Simulation summary

ordered Pt₃Al₀.₅In₀.₅ in Fm-3m by DFT-PBEsol -> electronic DOS in a window of about ±0.4 eV centered on the Fermi energy 0.625 states/eV per atom, Voigt–Reuss–Hill shear modulus 90.94 GPa, polycrystalline Young's modulus (Hill) 242.3 GPa, elastic stiffness coefficient c11 330.8 GPa, elastic stiffness coefficient c12 195.1 GPa, elastic stiffness coefficient c44 110.7 GPa
Al₈Si in I4/mmm, Tl-on-Al substitution (next to 10 Al and 2 Si), 1 in 64 by DFT-HSE06 -> electronic DOS in a window of about ±0.4 eV centered on the Fermi energy 0.361 states/eV per atom
La2Rh3ZnSi4 in P-4m2, neutral Si vacancy (site 2 of 3), 40-atom cell by DFT-PBEsol -> electronic DOS in a window of about ±0.4 eV centered on the Fermi energy 0.640 states/eV per atom
Ba₂SrPd in Immm by DFT-r2SCAN -> electronic DOS in a window of about ±0.4 eV centered on the Fermi energy 0.746 states/eV per atom
Ti2V2Mn in Fmmm by HISS -> electronic DOS in a window of about ±0.4 eV centered on the Fermi energy 0.557 states/eV per atom
PtAuGa₂ in P-3m1 by SG4 -> electronic DOS in a window of about ±0.4 eV centered on the Fermi energy 0.358 states/eV per atom
TaRuP in Pnma, Ir-on-Ru substitution, 1 in 8 by DFT-PBEsol -> electronic DOS in a window of about ±0.4 eV centered on the Fermi energy 0.382 states/eV per atom
Pt₇PdGe₂Si₆ in Pm by r2SCAN+D3(BJ) -> electronic DOS in a window of about ±0.4 eV centered on the Fermi energy 0.244 states/eV per atom
La2Co5B4 in Fmmm, Ru substituting for Co (site 1 of 3), 1 in 15 by DFT-PBEsol -> electronic DOS in a window of about ±0.4 eV centered on the Fermi energy 0.417 states/eV per atom
NbGeC2 in P3m1, Ta substituting for Nb (site 2 of 4), 25% Ta by optB88-vdW -> electronic DOS in a window of about ±0.4 eV centered on the Fermi energy 0.325 states/eV per atom
Pt₂Cu₃Al₄ in P2/m, Co-on-Cu substitution (next to 5 Al, 2 Cu and 3 Pt), 1 in 12 by DFT-HSE06 -> electronic DOS in a window of about ±0.4 eV centered on the Fermi energy 0.289 states/eV per atom
MgIrZn₂ in I4/mmm, Ru-on-Ir substitution, 1 in 9 by DFT-HSE06 -> electronic DOS in a window of about ±0.4 eV centered on the Fermi energy 0.297 states/eV per atom
NiAs-type scandium monotelluride, Ag-on-Sc substitution, 1 in 18 by DFT-r2SCAN -> electronic DOS in a window of about ±0.4 eV centered on the Fermi energy 0.686 states/eV per atom
Ru₅Si₃ in Pbam by DFT-HSE06 -> electronic DOS in a window of about ±0.4 eV centered on the Fermi energy 0.440 states/eV per atom
LaPtPdIn in R3m by DFT-HSE06 -> electronic DOS in a window of about ±0.4 eV centered on the Fermi energy 0.421 states/eV per atom
TaPtSSe₃ in P3m1 by MS1 -> electronic DOS in a window of about ±0.4 eV centered on the Fermi energy 0.311 states/eV per atom